First-principles data

When the Ni_5 cluster on α-cristobalite SiO2(101) (2.4 OSiMe3/nm², 2.4 OH/nm²) (lowest-energy 3D or upright configuration) is calculated with r²SCAN+rVV10 (remark: may include a change of the surface itself; an atom lies within the surface), the r_min(Ni-Ni) within the cluster is 2.20 angstrom, the shortest distance to a surface H atom is 1.82 angstrom, the Bader net charge on the supported cluster (positive = electron-deficient) is 0.20 e, the Hirshfeld-partitioned net spin moment on the supported cluster is 4.0 μB and the E_adh (vs. isolated cluster at its as-adsorbed geometry, positive if bound) is 2.54 eV.
When the TiC(100)-supported Ni_6 cluster (bare support) (most stable horizontal arrangement) is calculated with r²SCAN+rVV10, the r_min(Ni-Ni) within the cluster is 2.30 angstrom, the shortest distance to a surface C atom is 1.85 angstrom, the Bader net charge on the supported cluster (positive = electron-deficient) is 0.10 e, the Hirshfeld-partitioned net spin moment on the supported cluster is 4.2 μB and the E_adh (vs. isolated cluster at its as-adsorbed geometry, positive if bound) is 12.79 eV.